Computed values

FrPtF$_6$ (R$\bar{3}$m), +2% biaxial strain in the (0001) plane, other dimensions held; r2SCAN-L; theoretical VBM–CBM gap 0.00 eV
Sr3SSe2 (P-3m1), +0.5% uniaxial strain along [1-100]; LMBJ; theoretical VBM–CBM gap 3.23 eV
Mg2PbS3 (P-3m1), -1% biaxial strain in the (0001) plane; DFT-HSE06; theoretical VBM–CBM gap 1.71 eV
beta-TaNO (P2$_1$/c); TASK; theoretical VBM–CBM gap 2.77 eV; vs lab value: band gap 2.4 eV (powder, metal-loaded photocatalyst)
Ba3HfZr2O9 (P-3m1); SCAN0; theoretical VBM–CBM gap 5.95 eV
MgCdSc$_8$Zr$_2$ (I4/mmm); HISS; theoretical VBM–CBM gap 0.00 eV
Cd$_2$Mg$_2$S$_3$Se (R3m); DD-r2SCANH; theoretical VBM–CBM gap 3.49 eV
ilmenite-type magnesium metasilicate; DFT-HSE06; theoretical VBM–CBM gap 8.01 eV; vs lab value: MgSiO3 (enstatite, Pbca): band gap 8.8 eV (300 K, normal-incidence specular reflectance)